Computed values

Compound  Symmetry  Theory  Result  experimental value
Bi2SeS2  No. 160  r2SCAN+D4  density 6.76 g/cm³; energy above competing phases 40 meV/atom  -
BiCuF6  No. 14  r2SCAN meta-GGA  density 5.28 g/cm³; cohesive energy 3.53 eV/atom  -
Li4VI6F  Cm  r2SCAN+U+rVV10  density 4.08 g/cm³; energy above competing phases 69 meV/atom  -
Mn3GaC  No. 166  DFT (PBE)  density 7.30 g/cm³; cohesive energy 4.55 eV/atom; states at Fermi level 0.74 per eV per atom  -
Gd2OS2  P21/c  r2SCAN meta-GGA  density 6.55 g/cm³; energy above competing phases 4 meV/atom; cohesive energy 6.24 eV/atom  -
CuCo3Os4O12  No. 204  r2SCAN meta-GGA  density 9.64 g/cm³; energy above competing phases 208 meV/atom; cohesive energy 5.15 eV/atom; states at Fermi level 0.22 per eV per atom  -
germyl chloride  No. 36  r2SCAN+rVV10  density 2.37 g/cm³; energy above competing phases 49 meV/atom; cohesive energy 2.71 eV/atom  -
GdZrNbB6  No. 194  r2SCAN meta-GGA  density 7.14 g/cm³; cohesive energy 6.72 eV/atom; states at Fermi level 0.10 per eV per atom  -
Li2CaHfO4  No. 119  r2SCAN meta-GGA  density 5.24 g/cm³; cohesive energy 5.88 eV/atom  -
Ba4N2Te  No. 10  r2SCAN meta-GGA  density 4.88 g/cm³; cohesive energy 3.83 eV/atom  -
ZnPtF6  No. 148  r2SCAN meta-GGA  density 6.32 g/cm³; energy above competing phases -85 meV/atom; cohesive energy 3.51 eV/atom  density 6.31 g/cm³ (LiSbF6 type, powder)
CsRbAu2  No. 15  r2SCAN meta-GGA  density 6.70 g/cm³; energy above competing phases 22 meV/atom; cohesive energy 2.39 eV/atom  -